DFT results

At the r²SCAN level, LaSc6Zr2 (P-6m2) shows a volume of 25.9 Å³ per atom.
At the r2SCAN+U level, U3O7F (Amm2) shows a calculated least direct gap of 1.71 eV and a calculated band gap with spin-orbit coupling of 1.47 eV.
According to r²SCAN, Hf2CoRh (P4/mmm) has a formation energy of -0.64 eV per atom.
At the r²SCAN level, YScAgAu (P4mm) shows a states at Fermi level with spin-orbit coupling of 0.60 per eV per atom.
At the r²SCAN level, Ir5B4 (P63/mmc) shows an electrons per atom (filled shells, Ir 5d) of 7.8, a band centre from the Fermi level (filled shells, Ir 5d) of -3.68 eV, an electrons per atom (filled shells, B 2p) of 2.5 and a band centre from the Fermi level (filled shells, B 2p) of -5.58 eV.
At the r2SCAN+rVV10 level, Sr2InPbP (P21/m) shows a states at the Fermi level of 0.033 per eV per atom.
According to r²SCAN, WMoO6 (R3m) has an electrons per atom (filled shells, W 5d) of 3.0, a band centre from the valence band top (filled shells, W 5d) of -4.31 eV, an electrons per atom (filled shells, Mo 4d) of 3.3, a band centre from the valence band top (filled shells, Mo 4d) of -4.52 eV, an electrons per atom (filled shells, O 2p) of 4.7 and a band centre from the valence band top (filled shells, O 2p) of -2.72 eV.
According to r²SCAN, the Mössbauer hyperfine parameters of 121Sb in Pd8Sb2S (C2/m) has an isomer shift against InSb (Sb) of 1.74 mm/s, a quadrupole coupling (Sb) of -1.81 mm/s, a field gradient Vzz (Sb) of 4.13 ×10²¹ V/m² and a field gradient's asymmetry (Sb) of 0.00.
According to r2SCAN+rVV10, CaLa2O2 (I4/mmm) has a volume of 30.0 Å³ per atom.
According to r2SCAN+rVV10, Fr2(OH)Cl (P21/m) has an electron density of states mass of 0.33 m_e, an effective density of conduction states at 300 K of 4.7e+18 per cm³, a distance to the next conduction band of 0.93 eV, a hole mass of 4.9 m_e, a hole density of states mass of 11 m_e and an effective density of valence states at 300 K of 8.8e+20 per cm³.
According to r²SCAN, Sc12FeAl3 (Cmmm) has a states at the Fermi level per eV per atom of its element (Sc 3d) of 0.84, a states at the Fermi level per eV per atom of its element (Fe 3d) of 0.61 and a states at the Fermi level per eV per atom of its element (Al 3p) of 0.18.
At the r2SCAN+rVV10 level, PdSiTe4 (Cmc21) shows a permittivity at 633 nm (ε1) of 4.1 and a permittivity at 633 nm (ε2) of 28.